Calculated properties

Formula & Space group & System & Theory & Lowest ω$_{opt}$(Γ) (< 0 if imaginary) [cm-1] & Average ε$_{∞}$ & Zero-frequency electronic refractive index (directional average) & Signed birefringence (n$_{ε}$ − n$_{ω}$) \\
\hline
tetragonal LaVO4 & I41/amd & at 3 GPa & PBEsol & 54.20 & 4.310 & 2.076 & 0.221 \\